DFT results

gas-phase abstraction Rh(cod)Cp + OH → Rh(cyclo[CH2CH2CHCHCH2CHCHCH])Cp + H2O, cod: 1,5-cyclooctadiene; PW6B95-D3(BJ)//ωB97X-D3(BJ) (remark: the same calculation in ωB97M-V missed its lab check on transition metals' reaction enthalpies); ΔH<sub>r</sub>(T = 298 K): -126.5 kJ/mol
gas-phase reaction HOCO⁻ → CO + OH⁻, parent molecule: hydroxyformyl radical; ωB97M-V//ωB97X-D3(BJ) (remark: not checked against measurements); dissociation energy (T = 0 K): 0.83 eV
substitutional hafnium at the Zr site in the 180° polarization domain wall lying on (010) in Pca2_1 Hf<sub>0.5</sub>Zr<sub>0.5</sub>O<sub>2</sub>, with the tetragonal pattern kept and the polar layers in register, cations ordered in planes that alternate along c, charge 0, defect at (0.5, 0, 0.5) of the non-polar parent's cell, one defect per 53 Å² of wall, wall moving with oxygen staying in its cation tetrahedron; LDA on r2SCAN+rVV10 geometries (remark: not checked against measurements); barrier to the wall stepping through the defect in the more favorable direction: 0.105 eV; barrier to the wall stepping through the defect in the less favorable direction: 0.138 eV; ΔE<sub>barrier</sub> for the DW to pass the defect, overall, easier direction: 0.137 eV; E<sub>a</sub> for domain-wall motion past the defect (overall, hard direction): 0.138 eV; energy barrier for moving the defect-free domain wall over the same wall area: 0.080 eV
dipolar dissociation (DD) channel e⁻ + IrClBr → Cl⁻ + [IrBr]⁺ + e⁻ (gas phase); r2SCAN-D4//ωB97X-D3(BJ) (remark: not checked against measurements); thermochemical threshold at 0 K: 9.38 eV
single Co adatom on clean TiC(100), unreacted with the surface; RPBE (remark: the same calculation in r2SCAN+rVV10 missed its lab check); single-atom adsorption strength relative to the gas-phase atom (higher = more strongly bound): 2.57 eV
In-Ga-Zn oxide (amorphous, 2:1:1 metal atomic ratio), O atom (bonded to 2 In, 1 Ga and 1 Zn; to 1 In, 1 Ga and 1 Zn without the defect; 3.11 Å from the defect) at interstitial H (charge -1; as a hydroxyl; nearest metals In at 2.7 Å, In at 2.8 Å, In at 2.9 Å, Ga at 2.9 Å and Ga at 2.9 Å); r²SCAN (remark: such values missed their lab check; a learned potential made the glass; metals trap two of the electrons, and in HSE06 such forms are almost never as stable as charge +1; includes a lasting rearrangement of the glass); ¹⁷O quadrupole coupling C_Q (eQV_zz/h): -2.40 MHz; asymmetry parameter η of the electric field gradient tensor: 0.69
gallium-doped tetragonal Hf<sub>0.5</sub>Zr<sub>0.5</sub>O<sub>2</sub> (space group P42/nmc) with Ga on 6.25% of its cation sites and compensating vacancies on 1.56% of its O sites, clamped to the polar phase's (111) plane at -1% biaxial strain, in its own lowest orientation, one quasi-random Hf15Zr15Ga2O63 cell; HSE06 on r2SCAN+rVV10 geometries (remark: not checked against measurements; the tetragonal cell is distorted, and is tetragonal only on average); calculated band gap (counting any defect levels): 5.8 eV
In-Ga-Zn oxide (amorphous, 1:3:2 metal atomic ratio), O atom (neighbours Ga at 1.86 Å (which has 4 O), Zn at 1.89 Å (3 O), Ga at 1.99 Å (5 O); 2.43 Å from the defect) at interstitial H (charge 0; as H on metal; nearest metals Zn at 1.7 Å, Zn at 1.9 Å, Zn at 2.7 Å, In at 2.8 Å and Zn at 2.8 Å); r²SCAN (remark: a learned potential made the glass; this form is never the stable one in HSE06); oxygen-17 isotropic hyperfine coupling (HFC): -22.5 MHz; ¹⁷O hyperfine coupling A<sub>xx</sub> (smallest-magnitude principal value): -5.2 MHz; intermediate-magnitude principal value of the ¹⁷O hyperfine tensor: -5.4 MHz; principal value of A(¹⁷O) with the largest magnitude: -57.0 MHz